DFT results

RPBE on rescaled r2SCAN geometries run on cubic Mo (space group Im-3m, #229), free-standing [111] NW (diameter 0.86 nm), 10 atoms per repeat (remark: functionals differ widely on its moments) finished: largest atomic magnetic moment = 0.00 μB
RPBE on rescaled r2SCAN geometries run on tetragonal TaAs (space group I41md, #109), unsupported 1.8-nm-thick nanosheet with (112) faces, made, 16 atomic layers, unlike faces with the top one Ta-terminated (remark: functionals differ widely on its moments) finished: largest atomic magnetic moment = 0.47 μB, lowest atomic magnetic moment (negative if opposed to the largest) = -0.01 μB, net sum of the atomic magnetic moments (per 32-atom cell) = 1.08 μB